Computed values

MACE-MPA-0 (machine-learned potential) run on Ti4GeC3 (P-43m) finished: elastic stiffness coefficient c11 = 157.7 GPa, elastic stiffness coefficient c12 = 102.4 GPa, elastic stiffness coefficient c44 = -69.97 GPa
LDA run on InSc₃N₄ (Cmmm, no. 65), +2% uniaxial strain along [001] finished: m_e* = 0.30 mₑ
GGA-PBE run on ZnMg₃Te₄ (P4̄3m, no. 215) finished: m_e* = 0.16 mₑ
GGA-PBE run on merenskyite (PdTe₂), +2% biaxial strain in the (0001) plane, other dimensions held finished: lowest zone-center optical phonon frequency (negative if imaginary) = 71.10 cm⁻¹